Simulation summary

Compound & Symmetry & Case & Method & Remark & Result \\
\hline
AlTi₂N & P6₃/mmc & V_Ti–B complex, 4 Al and 5 Ti around B, a single Al shifted from its regular site to one normally occupied by Ti, counting the energy to form the vacancy, B uptake from B₂H₆ giving off H₂, removed Ti placed in a pure Ti reservoir & PBEsol on rescaled r2SCAN geometries & not checked against measurements & solution energy (without zero-point energy) 4.23 eV; solution energy (with zero-point energy from r2SCAN) 3.84 eV \\
a regular Hf-O bond near the interface of HfO2 on Si(001) & - & 1.7 Å into the amorphous HfO2 from interface 1, the upper (001) face of Si against HfO2, total charge 0, reaction: among the atoms of Hf-O + H2O, a step that breaks Si-O, Hf-O and O-H and forms Si-O, Si-O and O-H & RPBE & one path at one site in one model; not checked against measurements & reaction energy (final less initial state) 1.33 eV \\
otherwise H-terminated AlN(0001) & - & reaction OH* + H* → H2O(g) (recombinative desorption) at two neighbouring top atoms (Al-OH and Al-H), 75% H coverage of the top-layer atoms, lateral cell area 1.00 nm² & ωB97M-V//r2SCAN+rVV10 & r2SCAN+rVV10 missed its lab check on barriers; a higher saddle may lie on the way & activation barrier 2.54 eV; reverse barrier (from the adsorbed products) 0.00 eV; overall barrier (largest rise from any state to a later one, desorption included) 4.32 eV \\
β-Si3N4(0001) with 6.0 Si-H and 6.0 NH per nm² & - & etch step (*N)2(*NH)SiH + H2O(g) → (*N)(*NH)SiH(OH) + *NH (H2O breaking the Si-N back bond (to *N)), 1.50 nm² cell & HSE06-D3(BJ)//r2SCAN+rVV10 & r2SCAN+rVV10 missed its lab check on barriers & activation barrier (from the adsorbed state) 1.49 eV; transition-state energy (relative to the separated reactants) 1.11 eV; reverse barrier 0.48 eV; overall barrier (largest rise from any state to a later one) 1.49 eV \\
an O vacancy near the interface of amorphous La2O3 on amorphous SiO2 & - & 3.1 Å into the amorphous La2O3 from interface 1, at a site bonded to 4 La, Fermi level at the VBM of amorphous La2O3, against O2 molecules & HISS & one site in one model; a charge may be bound only by the small cell; not checked against measurements & formation energy (charge -1) 11.06 eV \\
Nb & Im3̄m & free-standing (110) nanofilm (thickness 3.99 nm), 17-layer slab at 300 K, current in the [11̄1̄] direction & PBEsol on rescaled r2SCAN geometries & not checked against measurements; a lower magnetic state may have been missed & ballistic conductance per width 78.3 G₀/nm; ballistic conductance per cross-sectional area 1.54 ×10¹⁵ S/m²; ratio to the bulk's ballistic conductance per area 0.801; ratio to the bulk's conductivity (at the same constant relaxation time) 0.684 \\
NH₃(ads) on Rh(111) (1.9 CH3C5H4/nm² preadsorbed) & - & periodic surface cell of 1.57 square nanometres & optB88-vdW//rev-vdW-DF2 & the same calculation in rev-vdW-DF2 missed its lab check on clean surfaces; the clean surface's cell may differ in width & change in adsorption energy from the clean surface (positive if weaker) 0.25 eV \\
m-HfO₂ & - & Cuᵢ–La_Hf complex, charge -1, spin 1/2, about C1 symmetry, nucleus: Hf with 7 O at 2.08 to 2.25 Å and 1 Cu at 2.59 Å, 2.59 Å from the atom with the most spin & DD-PBE0 on HSE06 geometries & hardly checked against measurements for such a metal; this charge is never the stable one; the orbital term is left out, and may be large; the isotropic part lacks core polarization & isotropic ¹⁷⁷Hf hyperfine coupling a 17.3 MHz; axial ¹⁷⁷Hf hyperfine coupling b (A∥ = a + 2b) 6.47 MHz \\
argutite (GeO₂) & - & Ta_Ge, energetically preferred configuration in each charge state & HSE06 & not checked against measurements & transition level above valence band (+1/0) 3.66 eV; pressure coefficient of the transition level's height above the valence band (+1/0) 4 meV/GPa; pressure coefficient of the transition level's depth below the conduction band (+1/0) 48 meV/GPa \\
monoclinic HfO2(001) on amorphous SiO2 & - & O atom (bonded to 4 Hf at 2.11 to 2.32 Å; 2.5 Å from the defect's centre; 2.5 Å into the monoclinic HfO2 from the interface) at an O vacancy (charge 0; 3.5 Å into the monoclinic HfO2 from the interface) in a stack & r2SCAN ΔSCF on HSE06 geometries & atoms' shifts narrowly missed their lab check; one small model of the interface & core-level O 1s binding-energy shift (relative to the same atom without the defect) 0.13 eV \\
Ta₅N₆ & P6₃/mcm & V_Ta–O complex, energetically most favorable Ta site, O adjacent to 2 Ta and 4 N, including the cost of creating the vacancy, H₂O as O source with H₂ as by-product, elemental Ta reference & r2SCAN+rVV10 on rescaled r2SCAN geometries & not checked against measurements; the real crystal is probably full of vacancies, unlike this ideal one; a site further from the vacancy may bind it more & solution energy (without zero-point energy) 3.28 eV; solution energy (with zero-point energy from r2SCAN) 3.08 eV \\
4H-SiC & - & Mg_Si–C_Si complex, 4H polytype, charge -1, spin 1/2, on the quasi-cubic site of Si and the quasi-cubic site of Si, about C1 symmetry, nucleus: Mg with 4 C at 2.07 to 2.26 Å, part of the defect, 2.26 Å from the atom with the most spin & r2SCAN on HSE06 geometries & the isotropic part lacks core polarization & isotropic ²⁵Mg hyperfine coupling a 3.18 MHz; axial ²⁵Mg hyperfine coupling b (A∥ = a + 2b) -3.11 MHz \\
a free-standing (100) film of 6 cation layers cut from polar orthorhombic (Pca21) ZrO2 & - & polar axis c, 1×2 cell, bare, doped with 2 Al for Zr and 1 O vacancy per 51 Å² cell, dopants in the middle layers & r2SCAN+rVV10 & not checked against measurements; includes the doped film's leaving its phase & mean change on doping in the bond vectors of cation layer 1 (counted from the surface, mean of both faces) 0.31 Å; mean change on doping in the bond vectors of cation layer 2 (counted from the surface, mean of both faces) 0.39 Å; mean change on doping in the bond vectors of cation layer 3 (counted from the surface, mean of both faces) 0.66 Å \\
second intermediate in the aqueous cleavage of the Ge-Ge bond of Ge(GeH3)2(OH)-GeH3 (a cluster model of germanium) by water (helped by NH3) & - & 3 further explicit waters, etchant at 1 mol/L, associative path; at this point: with the bond broken and a new group on the center & ωB97M-V/SMD//B3LYP-D4 & - & intrinsic atomic orbital charge on the central Ge 0.89 e; intrinsic atomic orbital charge on the leaving Ge -0.39 e \\
lone Zr adatom at a B-type step edge on the Zr(0001) surface & - & - & transition-state theory on PBEsol & the same calculation in r2SCAN+rVV10 missed its lab check on barriers & rate per path of hopping along the step's foot (25 °C) 2.3e+07 s⁻¹; rate per path of hopping along the step's foot (100 °C) 2.3e+08 s⁻¹; rate per path of hopping along the step's foot (250 °C) 3e+09 s⁻¹; rate per path of hopping along the step's foot (400 °C) 1.3e+10 s⁻¹ \\
amorphous gallium zinc oxide with an atomic Ga:Zn ratio of 1:2 & - & O atom (bonded to 2 Ga and 1 Zn; 2.56 Å from the defect) at interstitial H (charge -1; as H on metal; nearest metals Zn at 1.6 Å, Ga at 2.9 Å, Zn at 3.0 Å, Zn at 3.2 Å and Ga at 3.4 Å) & HSE06 on r2SCAN geometries & such values missed their lab check; a learned potential made the glass; usually not the lowest form at this charge & quadrupole coupling C_Q of ¹⁷O 5.67 MHz \\
AlIr & Pm3̄m & free-standing (111) nanofilm (thickness 0.43 nm), 5 atomic layers, Al-terminated on both sides, T = 300 K, transport along [101̄] & PBEsol + non-self-consistent spin-orbit coupling on rescaled r2SCAN geometries & not checked against measurements & ballistic conductance per width (Fermi level shifted by +0.2 eV) 1.80 G₀/nm \\
gaseous SnCl3(OEt) & - & name: trichloro(ethoxo)tin & CCSD(T)//ωB97X-D3(BJ) & not checked against measurements & vertical ionization energy 10.80 eV; vertical electron affinity 0.81 eV; adiabatic electron affinity 2.13 eV; anion vertical detachment energy 3.44 eV \\
(001)-oriented Si with an otherwise Cl-saturated 2×1 surface reconstruction & - & reaction GeH3SiH3(g) → GeH2SiH3* + H* (dissociative adsorption) at the two atoms of one dimer (bare Si and bare Si), computational cell spanning 2.36 nm^2 & rev-vdW-DF2//r2SCAN+rVV10 & not checked against measurements & adsorption energy before reaction (negative if bound) -0.81 eV; reaction energy (from the separated reactants to the product) -2.41 eV \\
the reaction Al(CH3CH(CH2)CH3)2F* → Al(CH3CH(CH2)CH3)F* + CH3CH(CH2)CH3* on Al-terminated Ni2Al3(10-11) & - & - & r2SCAN+rVV10//rev-vdW-DF2 & the same calculation in rev-vdW-DF2 missed its lab check & activation barrier from the adsorbed reactant 0.43 eV; energy of the transition state relative to the gas-phase reactant -1.86 eV \\
initially bare NiSi(010), in the setting Pnma, whose b is the shortest axis, after adsorbing 3.5 S per nm² & - & 1.13 nm² cell & r2SCAN+rVV10 & a rebuilt layer, which a real surface needn't reach; the starting surface has a lower form & work function 4.96 eV; change in work function from the unmodified surface 0.17 eV \\
copper substituted on an Ni site at the coincidence interface of Pnma NiSi(010) with Ta-terminated TaN(0001) in the WC structure & - & areal solute density 1/1.42 nm⁻², commensurate 5:19 surface cells, θ = 7.4°, ε(TaN) = 3.5%, -3% & PBEsol & not checked against measurements; an idealized interface, with no sites tried inside the TaN & segregation energy from a substitutional site in bulk NiSi (negative if bound) (most stable site) -0.67 eV \\
α-quartz SiO₂(101̄0) with 7.6 × 10¹⁴ vicinal silanols cm⁻² & - & etch step (*O)3Si(OH) + H2O(g) → (*O)2Si(OH)2 + *OH (H2O breaking the Si-O back bond), lateral cell size: 1.31 nm² & transition-state theory on RPBE//r2SCAN+rVV10 & r2SCAN+rVV10 missed its lab check on barriers & log10 of the rate of crossing the barrier in s⁻¹ (from the gas at 1 Torr, per free site, 25 °C) -32.7; log10 of the rate of crossing the barrier in s⁻¹ (from the gas at 1 Torr, per free site, 250 °C) -17.9; log10 of the rate of crossing the barrier in s⁻¹ (from the gas at 1 Torr, per free site, 600 °C) -9.9; log10 of the rate constant of crossing the barrier in s⁻¹ (from the adsorbed state, 25 °C) -25.3; log10 of the rate constant of crossing the barrier in s⁻¹ (from the adsorbed state, 250 °C) -9.2 \\
initially bare Al(111), then modified (added O: 3.6 per nm²) & - & recoil ejection of Al from the surface, kick along the outward normal to the Al atom, which has 6 Al-Al and 2 Al-O bonds to the surface and lies 0.61 Å below the highest atom, 0.83 nm² cell at 0 K, one trajectory after a recoil of 6.779 eV & r2SCAN molecular dynamics & - & force pulling the Al back (at 66.47 fs) 1.40 eV/Å; force pulling the Al back (at 83.8 fs) 1.06 eV/Å; force pulling the Al back (at 104.8 fs) 0.39 eV/Å; force pulling the Al back (at 128.79 fs) 0.25 eV/Å \\